First-principles data

Zr3In in Pm-3m by r2SCAN + Boltzmann transport with electron-phonon scattering (remark: this method missed its lab check) -> resistivity due to electron-phonon scattering at 295 K 33.6 μΩ cm, electron mean free path λ at 295 K, from the ρλ product and the phonon-limited resistivity 4.43 nm